- Hf2Mn3Fe [R-3m], ε = +2% along [0001], all other strain components zero: SevenNet-l3i5 (machine-learned potential) lowest q = 0 optical phonon frequency ν_opt (minus sign if imaginary) 97.72 cm^-1
- BaCdOSe [P6_3mc]: HSE06 calculated direct band gap 2.623 eV
- La2Ir2Ni [Immm], under biaxial strain of +4.5% in the (001) plane, other dimensions fixed: r2SCAN (remark: without LO-TO splitting) highest-frequency Γ mode without LO–TO splitting 175 cm^-1
- Mg2PbSe3 [C2/m]: PBEsol mean atomic volume 22.9 Å³/atom
- HfSiS4 [I4_1/amd]: HSE03 electron band mass 0.35 m0
- Cs2Cd2SPo2 [C2/m]: mBEEF calculated energy gap 1.39 eV
- PtRh3 [Pmm2]: LDA mean atomic volume 13.7 Å³/atom
- Mn3SnGe2 [P6/mmm]: HSE06 DOS within ~0.2 eV of E_F 0.412 states/eV per atom, spin polarization ratio near the Fermi energy -12.57 %, largest on-site spin moment 3.303 μB